Calculated properties

At the HSE level, GeO2 (space group I41/amd) shows a calculated minimum direct band gap of 5.215 eV. In experiments on GeO2 (rutile, P42/mnm), the band gap is 4.68 eV.

According to B1WC, 4H-zinc monosulfide (under uniaxial strain of +2.4% in the [11-20] direction, other dimensions fixed) has a calculated minimum direct band gap of 3.104 eV. In experiments on unstrained ZnS (4H, P63mc), the band gap is 3.85 eV.